{"compound": "TaRuFeAl intermetallic", "space_group": "F-43m, #216", "system": "(110) slab, slab thickness = 4.2 Å", "method": "r2SCAN+rVV10", "magnetization M [μB/atom]": 0.43}
{"compound": "Zr6In2N (zirconium indium nitride)", "space_group": "Fm-3m, #225", "system": "phosphorus incorporated on the nitrogen sublattice, 1 out of 4", "method": "r²SCAN", "cell length a [Å]": 9.087, "⟨dNN⟩ (dopant site, 6-fold coordination) [Å]": 2.489, "atomic volume change ΔΩ/Ω0 [%]": 2.707}
{"compound": "Zr3Fe2Rh intermetallic", "system": "(110)-oriented film, ~9 Å slab cut parallel to {110} of the cubic parent structure, with Co occupying the outermost Fe sites", "method": "r²SCAN", "magnetization M [μB/atom]": 0.13}
{"compound": "ordered InTe0.5Se0.5", "space_group": "R-3m, #166", "system": "neutral selenium on the tellurium site, cell size N_atoms = 28", "method": "r2SCAN-L", "DOS within ~0.4 eV of EF [states/eV per atom]": 0.483}
{"compound": "LiCaMgSiN3", "space_group": "C2/m", "method": "HSE", "formation enthalpy [eV per atom]": -1.11}
{"compound": "Fe4Pt5 intermetallic", "space_group": "I4/mmm, #139", "system": "(110) slab, slab thickness = 17.0 Å", "method": "GGA-PBEsol", "theoretical energy band gap [eV]": 0.00}
{"compound": "Mg2B (magnesium boride)", "space_group": "C2/m, #12", "method": "r²SCAN", "mean atomic volume [Å³ per atom]": 15.8}
{"compound": "TiRuIrSn", "space_group": "I-4m2", "system": "neutral Ru-on-Ti antisite, 32-atom cell", "method": "r2SCAN-L", "DOS within ~0.4 eV of EF [states/eV per atom]": 0.401}